the CoAs(10-11) surface in No. 194 was studied in r²SCAN+rVV10, where its surface energy γ equals 1.5 J m⁻². Within DFT-r2SCAN, inverse spinel Zn2SnO4 in No. 74 is found to have a V/N of 12 Å^3/atom. Within DFT-r2SCAN, Lu2Co2Cl in No. 194 is found to have a modulus of rigidity of 10 GPa and a modulus of elasticity of 27 GPa. MgGa2Se4 in I-4 was studied in DFT-r2SCAN, where its modulus of rigidity equals 21 GPa and its modulus of elasticity equals 53 GPa. CdAsP in No. 33 was studied in r²SCAN+rVV10, where its modulus of rigidity equals 26 GPa and its modulus of elasticity equals 67 GPa. CdGaSbS in R3m was studied in DFT-HSE06, where its calculated band gap E_g equals 0.9 eV. the Mn2CoPb(110) surface in No. 44 was studied in DFT-r2SCAN, where its surface energy γ equals 0.8 J m⁻². V7O13 in No. 1 was studied in r²SCAN+U, where its highest magnetic moment on any atom equals 1.38 Bohr magnetons, its net magnetization equals 0.52 T and its energetic preference for ferromagnetism over the lowest-lying alternative ordering equals 7 meV per magnetic atom. Within DFT-r2SCAN, Na2AgF4 in P21/c is found to have a V/N of 13 Å^3/atom. the Cu2CdGeTe2S2(100) surface in No. 5 was studied in DFT-r2SCAN, where its VBM depth below vacuum equals 4.9 eV. Ti4CuBi2 in No. 140 was studied in DFT-r2SCAN, where its highest magnetic moment on any atom equals 0.86 Bohr magnetons, its net magnetization equals 0.40 T, its absolute DOS spin polarization at E_F equals 81 % and its energetic preference for ferromagnetism over the lowest-lying alternative ordering equals 27 meV per magnetic atom. SrZrSe3 in No. 62 was studied in HSE06+D3, where its V/N equals 24 Å^3/atom. Li2PbSiO4 in I-42m was studied in DFT-r2SCAN, where its modulus of rigidity equals 22 GPa and its modulus of elasticity equals 60 GPa. Zr6PdZn in No. 200 was studied in DFT-r2SCAN, where its K_0 equals 108 GPa. Within DFT-r2SCAN, La2InSi2 in No. 55 is found to have a total magnetic moment per atom of 0.0 Bohr magnetons per atom. Within LAK, Cs2Zn3SiP4 in C222 is found to have a theoretical density of 4.12 g/cm3 and an energy relative to the most stable decomposition products of 5 meV atom⁻¹. Mn3FeAl4 in No. 139 was studied in DFT-r2SCAN, where its theoretical density equals 5.00 g/cm3, its energy relative to the most stable decomposition products equals 2 meV atom⁻¹, its cohesive energy equals 3.90 eV/atom and its DOS(E_F) equals 0.59 per eV per atom. Within r²SCAN+U, NiF3 in No. 148 is found to have a ΔE_f of -1.8 eV/atom. The (0001) surface of MoRu7 in P-6m2 was studied in DFT-r2SCAN, where its surface energy γ equals 2.7 J m⁻². The (110) surface of spinel ZnFe2O4 in Fd-3m was studied in r²SCAN+U, where its surface energy γ equals 1.6 J m⁻². ZrWN2 in No. 62 was studied in DFT-r2SCAN, where its total magnetic moment per atom equals 0.0 Bohr magnetons per atom. Within DFT-r2SCAN, U2N2S in No. 164 is found to have a total magnetic moment per atom of 0.0 Bohr magnetons per atom. the CsLuCdTe3(010) surface in No. 63 was studied in DFT-r2SCAN, where its VBM depth below vacuum equals 2.7 eV. Within DFT-r2SCAN, Pt2Sc2O7 in No. 227 is found to have a total magnetic moment per atom of 0.0 Bohr magnetons per atom.